First-principles data

Cr3Si-type PtV₃, W(Pt), 1 in 8 by r²SCAN+rVV10 → D(E) averaged from about 0.4 eV below to about 0.4 eV above EF 1.016 states/eV per atom
Sc₄As₂PSe [P2/m] by v2-sregTM → D(E) averaged from about 0.4 eV below to about 0.4 eV above EF 0.281 states/eV per atom